DFT results

| Crystal | Symmetry | Method | Mean electron mass [m_e] |
|---|---|---|---|
| AgCuZnSiS$_{4}$ | I$\bar{4}$, tetragonal | HSE03+SOC | 0.23 |
| SnSi2Ge2 | Cm | HSE | 0.24 |